Computed values

A sheet of CuI (P-3m1) (2 layers) was studied in r2SCAN+D3(BJ), where its calculated band gap equals 2.39 eV. As measured, bulk CuI (sphalerite, F-43m) has a band gap of 2.95 eV (298 K, direct).

Bi_Cu^× in Ba-Cu-Bi compound BaCuBi (P-6m2) (24-atom supercell, elemental reference states) was studied in GGA-PBEsol, where its defect formation energy equals 0.08 eV.

Within GGA-PBEsol, the (110) surface of Hf2MnIr (P4/mmm) (6.7 Å film) is found to have a work function of 4.31 eV.

Within HSE, ordered Rb0.2K0.8F (C2/m) is found to have an energy of formation of -2.78 eV per atom.

A (010) slab of lanthanum gold arsenide (LaAu3As2) (P-1) (14.1-Å-thick slab) was studied in HSEsol (remark: doubtful: it includes the strain energy of another functional's geometry), where its surface energy equals 0.51 J/m².

Within HSE, potassium rubidium manganese fluoride (KRbMnF5) (Pmmm) is found to have a calculated band gap of 3.00 eV.

Within r²SCAN, Co substituting for Ca in cubic CaSiO3 perovskite (Pm-3m) (1 in 7) (remark: doubtful: the cell's symmetry or starting geometry may have kept it from a lower structure) is found to have a substitution energy of 6.74 eV.

Ca8As4BrClI2 (P2/m) was studied in HSE, where its energy of mixing from Ca4As2BrI and Ca4As2ClI in the R-3m structure equals 1.145 meV/atom.

KNaPH (P3m1) was studied in r²SCAN, where its mean electron mass equals 0.31 electron masses.

A (010) slab of Ti-Co-Al compound Ti4CoAl3 (Cm) (4.5-Å-thick slab) was studied in r2SCAN+rVV10, where its work function equals 3.56 eV.

Ta4C2SeS3 (Pm) was studied in rVV10, where its density of states within about 0.4 eV of the Fermi level equals 0.262 states/eV per atom and its energy of mixing from Ta2CS2 and Ta2CSe2 in the R-3m structure equals 0.229 meV/atom.

Within mBEEF, Sb_i^× in lanthanum zirconium rhodium antimonide (La2ZrRh4Sb3) (P-4m2) (30-atom supercell, elemental reference states) (remark: doubtful: it includes the strain energy of another functional's geometry) is found to have a defect formation energy of 2.41 eV.

Within r²SCAN, a (110) slab of Ta-Mo-Ni-Al compound TaMoNiAl (F-43m) (4.3-Å-thick slab) is found to have a density of states within about 0.2 eV of the Fermi level of 0.671 states/eV per atom.

Si_Ge in Hf3GeCN (P-3m1) (1 of 6 replaced) was studied in HSE, where its density of states within about 0.4 eV of the Fermi level equals 0.249 states/eV per atom.

A (001) slab of Pt-Ni compound PtNi2 (I41/amd) (16.5-Å-thick slab) was studied in r²SCAN, where its net moment equals 0.68 μB per atom.

H_O in Ca4AsBiO (I4mm) (1 of 5 replaced) was studied in SevenNet-0 (machine-learned potential), where its substitution energy equals 4.57 eV.

Ba2Sn2S5O (I4/mmm) was studied in SevenNet-l3i5 (machine-learned potential), where its bulk modulus equals 62 GPa.

the Ba-Ag-Zn compound BaAg2Zn2 (I4/mmm) was studied in r²SCAN, where its density of states within about 0.4 eV of the Fermi level equals 0.467 states/eV per atom.

Within LDA, In_Zn in potassium zinc antimonide (KZnSb) (P-6m2) (1 of 8 replaced) is found to have a calculated gap between filled and empty levels of 0.000 eV.

barium gallium silicide (Ba3Ga2Si2) (Immm) was studied in HSE, where its density of states within about 0.4 eV of the Fermi level equals 0.316 states/eV per atom.

Within r2SCAN+rVV10, Cu4Ni2SiGeO10 (Cm) (remark: doubtful: it includes the strain energy of another functional's geometry) is found to have an energy of formation of -1.39 eV per atom.

calcium magnesium sulfide (Ca2MgS3) (Immm) was studied in HSE, where its volume equals 21.3 Å³ per atom.

Within r2SCAN+D3(BJ), a 2D sheet of hafnium titanium tin sulfide (HfTiSnS6) (R3) (1L) (remark: doubtful) is found to have an energy of formation of -1.22 eV per atom.

Within GGA-PBEsol, Ge_N^× in Ta3GeN (Cmcm) (30-atom supercell, elemental reference states) is found to have a defect formation energy of 5.63 eV.